Calculations on oxygen migration along a Σ5 [001](310) symmetric tilt grain boundary of bcc-Nb with RPBE (remark: the same calculation in r2SCAN missed its lab check) yield a migration barrier of the interstitial O (along [001]) of 0.46 eV and a migration barrier of the interstitial O (along [1-30]) of 0.46 eV. Calculations on O diffusion along the Σ5(210)[001] STGB in fcc Ir with DFT (r2SCAN) (remark: this method missed its lab check) yield a migration barrier of the interstitial O (along [001]) of 1.18 eV and a migration barrier of the interstitial O (along [1-20]) of 1.18 eV.